Calculated properties

Crystal	Symmetry	Functional	Shear modulus [GPa]	Young's modulus [GPa]	Poisson ratio	Density [g/cm³]	Hydrostatic bulk modulus [GPa]	Universal anisotropy index
intermetallic BaLaAu4	#191	r²SCAN	13.5	37.8	0.40	11.1	56.0	1.4
Mg4RuPtGe2	P-6m2	r²SCAN	57.6	145	0.26	6.36	93.2	0.30
intermetallic Ca2RhPdZn	#44	r²SCAN	31.4	82.6	0.32	5.72	73.4	0.52
intermetallic ScTiCo4	#216	r²SCAN	55.7	149	0.34	6.97	156	1.9
CsCl-type CaHg	#221	r²SCAN	23.0	58.4	0.27	7.55	42.1	0.64
GeVTe4	#36	r2SCAN+rVV10	20.1	48.9	0.21	6.28	24.5	1.4
DyIr2B2	Fddd	r²SCAN	52.2	145	0.39	13	211	3.9
Y2RuGe2	C2/m	r²SCAN	58.5	148	0.26	6.83	103	0.19
Y3PO3	#12	r²SCAN	37.2	100	0.35	4.79	106	1.7
SrFeBP2O8(OH)2	C2/c	r2SCAN+U	51.2	128	0.25	3.48	83.1	0.60
bismuth phosphide BiP5	#11	r²SCAN	31.4	76.9	0.23	4.54	43.3	0.98
rubidium lanthanum actinium oxide Rb3LaAc2O6	#12	r²SCAN	33.3	85.5	0.28	6.27	62.6	0.84
La8Rh5Ag	I-4	r²SCAN	15.3	42.0	0.38	7.69	56.7	0.83
intermetallic Ba3Ir4In4	#217	r²SCAN	34.2	90.1	0.32	9.56	82.5	0.16
nickel manganese selenide NiMnSe4	#10	r2SCAN+rVV10	21.5	56.0	0.30	6.08	38.9	4.2
intermetallic Nb3Pt4Al2	#12	r²SCAN	82.2	220	0.34	13.1	223	0.66